## BeSi2O5 (P2/c), temperature: 600
Boltzmann equation in PET-MAD, on a structure that the potential relaxed and DFT didn't results
average κ<sub>L</sub> at 600 K (MLIP, BTE): 3.38 W/(m K)
largest eigenvalue of the κ<sub>l</sub> tensor at 600 K (MLIP + BTE): 3.84 W/(m K)
min. principal κ<sub>L</sub> (600 K, BTE, MLIP): 2.89 W/(m K)
anisotropy factor κ<sub>lat</sub>(max)/κ<sub>lat</sub>(min) at T = 600 K from the BTE with MLIP force constants: 1.33
isotopically pure mean κ<sub>L</sub> at 600 K (MLIP, BTE): 3.39 W/(m K)
avg. phonon linewidth/frequency (600 K, BTE, ML potential): 5.15 %